Simulation summary

We ran r²SCAN + dilute-defect thermodynamics on the point defect Pt_{Si} in platinum silicide (Pnma) (remark: not checked against measurements; the crystal distorts easily, so it may depend on the cell) and found that its effective E_f of the defect in stoichiometric material at low T is 1.64 eV.
We ran RPBE + dilute-defect thermodynamics on the point defect V_{Si} in zirconium disilicide (Cmcm) (the 4c Si site whose nearest neighbor is Si at 2.60 Å) (remark: not checked against measurements) and found that its effective E_f of the defect in stoichiometric material at low T is 1.39 eV.
We ran PBEsol + dilute-defect thermodynamics on interstitial Si in TaSi2 (P6222) (remark: not checked against measurements) and found that its effective E_f of the defect in stoichiometric material at low T is 4.27 eV.
We ran r²SCAN + dilute-defect thermodynamics on the point defect V_{Cu} in Al3Cu2 (P-3m1) (remark: not checked against measurements) and found that its effective E_f of the defect in stoichiometric material at low T is 0.30 eV.